S_O near the interface of monolayer MoS2 capped with amorphous SiO2 (4.1 Å into the amorphous SiO2 from interface 2, at a site bonded to 2 Si, Fermi level at the VBM of monolayer MoS2, against orthorhombic S8 and O2 molecules) was studied in HISS (remark: one site in one model; not checked against measurements), where its E_f (q = 0) equals 3.48 eV.

SiH3SiH2/Mo3Si(110) (Si termination, PF3 precoverage 3.7 nm⁻²) (surface cell area 1.35 nm²) was studied in optB88-vdW//rev-vdW-DF2 (remark: the same calculation in rev-vdW-DF2 missed its lab check on clean surfaces; the layer rearranges into a higher form than its reference, and a lower one may exist), where its formation energy relative to SiH4(g) and H2(g) equals -0.96 eV.